Computed values

| crystal | space group | case | functional | remark | result |
|---|---|---|---|---|---|
| ZnInGaO4 | R3m | P on O's site, on the 3a site with 3 Ga neighbours at a mean 1.91 Å | DD-RSH-CAM | an unsure finite-size correction; the host's gap may be too wide; this method missed its lab check | ε(5+/+) − E$_{v}$ 3.06 eV; E$_{c}$ − ε(5+/+) 1.40 eV |
| hydroxylated (101) face of α-cristobalite (SiO$_{2}$) bearing 4.9 Q³ silanols per nm² | - | etch step (*O)TiF3 + HF(g) → *OH + TiF4(g) (HF breaking the last Ti-O back bond; once the site has reacted with 2 HF; Ti in place of the reacting Si atom; the site also has a dative bond to *OH), 1.63 nm² supercell | r²SCAN+rVV10 | - | E$_{HOMO}$ − E$_{vac}$ of the slab before reaction -8.22 eV; energy of the lowest unoccupied state of the initial slab, referenced to vacuum -3.83 eV; difference in outward supercell dipole between the transition state and the starting surface (TS minus surface) -0.16 e Å |
| freestanding HfO$_{2}$ thin film with (111) orientation and 5 cation layers derived from the R3 bulk structure | - | Miller indices based on a 5.1 × 5.1 × 5.1 Å unit cell, unpassivated, surfaces named according to the polarization before relaxation | one-shot HSE06 on r²SCAN+rVV10 orbitals and geometries | not checked against measurements | energy of the uncleaved crystal above the bulk monoclinic phase (space group P21/c) 211.0 meV per cation |
| Ru(0001) with one hcp-bound O atom per four top-layer Ru atoms (2×2 periodicity) | - | surface Ru atom (bonded to H and 9 Ru, and to S of the adsorbate; 1.2 Å below the adsorbate-free surface's top heavy atom) beside reacted PhSH (split into C6H5S (on O and Ru) and H (on Ru)), coverage = 0.99/nm2 | PBEsol ΔSCF on r²SCAN+rVV10 geometries | its lab check passed, but had no case like this; other products may be lower | Ru 3d5/2 core-level binding energy relative to E$_{F}$ (calibrated against one experimental peak) 279.84 eV; Ru 3d5/2 binding energy shift relative to the substrate peak -0.15 eV |
| reaction MoH2Cp2* → MoH2(cyclo[CCHCHCHCH])(Cp)* + H* on Mo(110) precovered with 11.4 H per nm² | - | 1.75 nm² surface supercell | rev-vdW-DF2 | this method missed its lab check on clean surfaces' barriers; the barrier may be far too high, as the path may not begin at the reactant's lowest pose; the clean surface's value is doubtful | difference in gas-referenced transition-state energy between the covered and clean surfaces (covered − clean) 1.26 eV |